Simulation summary

A 2D slab of WVTe<sub>4</sub> was studied in BLYP, where its net magnetization equals 0.09 μB/atom.
AlGa2P3 in I-4m2 (+3% biaxial strain in the (001) plane, other dimensions held) was studied in GW (G0W0@PBE), where its calculated direct band gap equals 2.233 eV.
MgZn3O4 in I-42m (+1.5% biaxial strain in the (100) plane) was studied in DFT (PBE), where its energy relative to the unstrained structure equals 1.634 meV/atom and its mean in-plane stress (negative in compression) equals 1.428 GPa.
Cd3TeS2 in Cmc21 (+1.2% uniaxial strain along [100]) was studied in DFT (PBEsol), where its mean atomic volume equals 27.7 Å³/atom.